DFT results

monoclinic Ru2La2CP2 (C2/m, no. 12); r²SCAN; La 5d orbital occupancy per atom 2.1; La 4f orbital occupancy per atom 0.2; occupied La 4f band center relative to the Fermi level -2.09 eV; Ru 4d orbital occupancy per atom 7.2; occupied Ru 4d band center relative to the Fermi level -3.54 eV; C 2p orbital occupancy per atom 2.9
rhombohedral Al2Ni15La2 (R-3m, no. 166); r²SCAN; Al 3p orbital occupancy per atom 2.4; occupied Al 3p band center relative to the Fermi level -4.51 eV
orthorhombic Sn6PdY2 (Cmmm, no. 65); r²SCAN; Sn 5p orbital occupancy per atom 2.6; occupied Sn 5p band center relative to the Fermi level -2.91 eV
hexagonal CdBaPoO (P63mc, no. 186); r²SCAN+rVV10; Ba 5p orbital occupancy per atom 5.9; occupied Ba 5p band centre relative to the VBM -12.19 eV; Cd 4d orbital occupancy per atom 9.9; occupied Cd 4d band centre relative to the VBM -8.30 eV; Po 6p orbital occupancy per atom 5.1; occupied Po 6p band centre relative to the VBM -1.95 eV
BiFeF6 (R-3); r²SCAN+U; F 2p orbital occupancy per atom 5.7; occupied F 2p band centre relative to the VBM -2.90 eV
hexagonal Ru3LaSi2 (P6/mmm, no. 191); r²SCAN; Si 3p orbital occupancy per atom 2.6; occupied Si 3p band center relative to the Fermi level -4.05 eV
orthorhombic In2Zn2Ca3 (Cmmm, no. 65); r²SCAN; Zn 3d orbital occupancy per atom 10; occupied Zn 3d band center relative to the Fermi level -7.44 eV; In 5s orbital occupancy per atom 1.6; occupied In 5s band center relative to the Fermi level -5.22 eV; In 5p orbital occupancy per atom 2.9; occupied In 5p band center relative to the Fermi level -1.54 eV
Al2MoO4(TeO3)2 (Pnma); r²SCAN; Te 5p orbital occupancy per atom 1.9; occupied Te 5p band centre relative to the VBM -4.16 eV; O 2p orbital occupancy per atom 5.0; occupied O 2p band centre relative to the VBM -2.67 eV